Simulation summary

[ωB97M-V//r2SCAN+rVV10] SiO₂(101) (α-cristobalite) with 4.9 F nm⁻², ligand transfer F* + HfCl4 → Cl* + HfFCl3, which hands Cl to a top Si atom (originally bonded to 3 O and 1 F), lateral cell area of 1.63 nm² (remark: r2SCAN+rVV10 missed its lab check on barriers; a higher saddle may lie on the way): barrier height measured from the adsorbed state = 0.98 eV, apparent activation barrier relative to the separated reactants = 0.50 eV, barrier for the reverse step, starting from the adsorbed products = 0.71 eV, largest cumulative energy rise from any state to a later one on the reaction and desorption pathway = 0.98 eV